We ran r²SCAN on Al3Mo4Y2C3 i-MAX phase and found that its plasma frequency is 2.01 eV, its rms Fermi velocity is 2.03 ×10⁵ m/s, its resistivity times mean free path is 26.5 ×10⁻¹⁶ Ω m², its lowest plasma frequency is 1.78 eV, its highest plasma frequency is 2.25 eV and its resistivity times mean free path along best axis is 21.9 ×10⁻¹⁶ Ω m².
We ran r²SCAN on Pd5YCaGe2 (space group P4/mmm, no. 123) and found that its plasma frequency is 4.33 eV, its rms Fermi velocity is 5.00 ×10⁵ m/s, its resistivity times mean free path is 14.4 ×10⁻¹⁶ Ω m², its lowest plasma frequency is 4.32 eV, its highest plasma frequency is 4.34 eV and its resistivity times mean free path along best axis is 13.8 ×10⁻¹⁶ Ω m².
We ran r²SCAN on YRh3P2 (space group C2/m) and found that its plasma frequency is 2.24 eV, its rms Fermi velocity is 3.36 ×10⁵ m/s, its resistivity times mean free path is 35.6 ×10⁻¹⁶ Ω m², its lowest plasma frequency is 1.20 eV, its highest plasma frequency is 2.66 eV and its resistivity times mean free path along best axis is 25.9 ×10⁻¹⁶ Ω m².
When AlTiPt2 (space group C2/m, no. 12) is calculated with r²SCAN, the plasma frequency is 4.10 eV, the rms Fermi velocity is 5.26 ×10⁵ m/s, the resistivity times mean free path is 16.7 ×10⁻¹⁶ Ω m², the lowest plasma frequency is 1.95 eV, the highest plasma frequency is 5.98 eV and the resistivity times mean free path along best axis is 8.53 ×10⁻¹⁶ Ω m².
We ran r²SCAN on AlAuPdSc (space group F-43m, no. 216) and found that its plasma frequency is 5.87 eV, its rms Fermi velocity is 6.97 ×10⁵ m/s and its resistivity times mean free path is 10.2 ×10⁻¹⁶ Ω m².
When La2CoPd3As4 (space group P-4m2) is calculated with r²SCAN, the plasma frequency is 3.04 eV, the rms Fermi velocity is 5.17 ×10⁵ m/s, the resistivity times mean free path is 29.0 ×10⁻¹⁶ Ω m², the lowest plasma frequency is 1.72 eV, the highest plasma frequency is 3.52 eV and the resistivity times mean free path along best axis is 21.6 ×10⁻¹⁶ Ω m².
We ran r²SCAN on Rh9Y2Ba (space group R-3m, no. 166) and found that its plasma frequency is 3.50 eV, its rms Fermi velocity is 3.00 ×10⁵ m/s, its resistivity times mean free path is 13.1 ×10⁻¹⁶ Ω m², its lowest plasma frequency is 3.19 eV, its highest plasma frequency is 3.64 eV and its resistivity times mean free path along best axis is 12.8 ×10⁻¹⁶ Ω m².
When Zn2Pt4ZrHf (space group P4/mmm, no. 123) is calculated with r²SCAN, the plasma frequency is 1.81 eV, the rms Fermi velocity is 4.44 ×10⁵ m/s, the resistivity times mean free path is 78.8 ×10⁻¹⁶ Ω m², the lowest plasma frequency is 1.80 eV, the highest plasma frequency is 1.82 eV and the resistivity times mean free path along best axis is 74.4 ×10⁻¹⁶ Ω m².
When AuPt4Mn3 (space group Pmmm, no. 47) is calculated with r²SCAN, the plasma frequency is 4.38 eV, the rms Fermi velocity is 6.86 ×10⁵ m/s, the resistivity times mean free path is 18.8 ×10⁻¹⁶ Ω m², the lowest plasma frequency is 3.88 eV, the highest plasma frequency is 5.04 eV and the resistivity times mean free path along best axis is 14.8 ×10⁻¹⁶ Ω m².
We ran r²SCAN on ZnAuTi4N2 (space group P-6m2, no. 187) and found that its plasma frequency is 2.69 eV, its rms Fermi velocity is 3.15 ×10⁵ m/s, its resistivity times mean free path is 22.3 ×10⁻¹⁶ Ω m², its lowest plasma frequency is 1.79 eV, its highest plasma frequency is 3.05 eV and its resistivity times mean free path along best axis is 17.3 ×10⁻¹⁶ Ω m².
We ran r²SCAN on YIr2Si2 (space group P4/nmm) and found that its plasma frequency is 4.03 eV, its rms Fermi velocity is 4.91 ×10⁵ m/s, its resistivity times mean free path is 15.9 ×10⁻¹⁶ Ω m², its lowest plasma frequency is 2.19 eV, its highest plasma frequency is 4.69 eV and its resistivity times mean free path along best axis is 12.1 ×10⁻¹⁶ Ω m².
When IrCeNaH6 (space group F-43m, no. 216) is calculated with r²SCAN, the plasma frequency is 1.23 eV, the rms Fermi velocity is 1.28 ×10⁵ m/s and the resistivity times mean free path is 53.8 ×10⁻¹⁶ Ω m².
We ran r²SCAN on In4Rh2LaSr (space group Amm2, no. 38) and found that its plasma frequency is 3.69 eV, its rms Fermi velocity is 5.43 ×10⁵ m/s, its resistivity times mean free path is 20.7 ×10⁻¹⁶ Ω m², its lowest plasma frequency is 3.57 eV, its highest plasma frequency is 3.92 eV and its resistivity times mean free path along best axis is 17.7 ×10⁻¹⁶ Ω m².
We ran r²SCAN on Sn4IrMg (space group I4/mcm, no. 140) and found that its plasma frequency is 3.89 eV, its rms Fermi velocity is 5.33 ×10⁵ m/s, its resistivity times mean free path is 19.4 ×10⁻¹⁶ Ω m², its lowest plasma frequency is 2.82 eV, its highest plasma frequency is 5.43 eV and its resistivity times mean free path along best axis is 11.3 ×10⁻¹⁶ Ω m².
When Ir2CoMo (space group Cmcm, no. 63) is calculated with r²SCAN, the plasma frequency is 3.27 eV, the rms Fermi velocity is 3.27 ×10⁵ m/s, the resistivity times mean free path is 16.2 ×10⁻¹⁶ Ω m², the lowest plasma frequency is 3.24 eV, the highest plasma frequency is 3.31 eV and the resistivity times mean free path along best axis is 15.9 ×10⁻¹⁶ Ω m².
We ran r²SCAN on Ni9MoTi2 (space group P4/mmm, no. 123) and found that its plasma frequency is 2.31 eV, its rms Fermi velocity is 1.93 ×10⁵ m/s, its resistivity times mean free path is 22.6 ×10⁻¹⁶ Ω m², its lowest plasma frequency is 1.37 eV, its highest plasma frequency is 2.65 eV and its resistivity times mean free path along best axis is 17.6 ×10⁻¹⁶ Ω m².
We ran r²SCAN on Pt6NiFe (space group P4/mmm, no. 123) and found that its plasma frequency is 5.68 eV, its rms Fermi velocity is 4.42 ×10⁵ m/s, its resistivity times mean free path is 8.18 ×10⁻¹⁶ Ω m², its lowest plasma frequency is 5.67 eV, its highest plasma frequency is 5.68 eV and its resistivity times mean free path along best axis is 8.14 ×10⁻¹⁶ Ω m².
We ran r2SCAN+rVV10 on Bi2Ca (space group I41/amd, no. 141) and found that its plasma frequency is 4.31 eV, its rms Fermi velocity is 8.57 ×10⁵ m/s, its resistivity times mean free path is 25.3 ×10⁻¹⁶ Ω m², its lowest plasma frequency is 1.40 eV, its highest plasma frequency is 5.19 eV and its resistivity times mean free path along best axis is 17.9 ×10⁻¹⁶ Ω m².
When SnRu6Sc5 (space group Cmmm, no. 65) is calculated with r²SCAN, the plasma frequency is 4.76 eV, the rms Fermi velocity is 4.39 ×10⁵ m/s, the resistivity times mean free path is 10.5 ×10⁻¹⁶ Ω m², the lowest plasma frequency is 4.46 eV, the highest plasma frequency is 5.15 eV and the resistivity times mean free path along best axis is 8.90 ×10⁻¹⁶ Ω m².
We ran r²SCAN on Hf2V2GeSi (space group P4mm) and found that its plasma frequency is 3.76 eV, its rms Fermi velocity is 4.90 ×10⁵ m/s, its resistivity times mean free path is 17.4 ×10⁻¹⁶ Ω m², its lowest plasma frequency is 2.78 eV, its highest plasma frequency is 4.17 eV and its resistivity times mean free path along best axis is 14.4 ×10⁻¹⁶ Ω m².
When GaRh2LaSi (space group I4mm, no. 107) is calculated with r²SCAN, the plasma frequency is 4.40 eV, the rms Fermi velocity is 5.01 ×10⁵ m/s, the resistivity times mean free path is 14.8 ×10⁻¹⁶ Ω m², the lowest plasma frequency is 3.43 eV, the highest plasma frequency is 5.88 eV and the resistivity times mean free path along best axis is 8.86 ×10⁻¹⁶ Ω m².
We ran r²SCAN on HoPd2Ge (space group Pnma) and found that its plasma frequency is 2.37 eV, its rms Fermi velocity is 3.60 ×10⁵ m/s, its resistivity times mean free path is 34.2 ×10⁻¹⁶ Ω m², its lowest plasma frequency is 1.99 eV, its highest plasma frequency is 2.81 eV and its resistivity times mean free path along best axis is 24.8 ×10⁻¹⁶ Ω m².
We ran r²SCAN on Hf3Cu4Sn4 (space group I-42m) and found that its plasma frequency is 0.36 eV, its rms Fermi velocity is 1.89 ×10⁵ m/s, its resistivity times mean free path is 800 ×10⁻¹⁶ Ω m², its lowest plasma frequency is 0.34 eV, its highest plasma frequency is 0.39 eV and its resistivity times mean free path along best axis is 762 ×10⁻¹⁶ Ω m².
When RhCoZr6 (space group I4/mmm, no. 139) is calculated with r²SCAN, the plasma frequency is 3.48 eV, the rms Fermi velocity is 3.71 ×10⁵ m/s, the resistivity times mean free path is 16.2 ×10⁻¹⁶ Ω m², the lowest plasma frequency is 2.97 eV, the highest plasma frequency is 3.71 eV and the resistivity times mean free path along best axis is 14.2 ×10⁻¹⁶ Ω m².